Computed values

amorphous InGaZnO4, O atom (bonded to 1 In, 1 Ga and 1 Zn; 3.70 Å from the defect) at an O vacancy holding one H (charge +1; as H on metal; the missing O was bonded to 2 In and 1 Zn; nearest metals In at 2.1 Å, In at 2.1 Å, Zn at 2.3 Å, Ga at 2.9 Å and Zn at 3.1 Å); LAK on r²SCAN geometries (remark: such values missed their lab check; a learned potential made the glass; the structure isn't a minimum in HSE06); nuclear quadrupole coupling constant C_Q of ¹⁷O 3.98 MHz